bilayer of α-In2Se3-type In2Te3 (fourfold side down) in AbBcA BaAcB stacking, bottom-up stacking notation, uppercase anions by rev-vdW-DF2 (remark: not checked against measurements; rough, as the gap is nearly or fully closed; a layer's own planes slip at some shifts, so it may keep its form only by symmetry; sensitive to the choice of valence shells) => vertical distance between the nearest atomic planes of adjacent layers 3.151 Å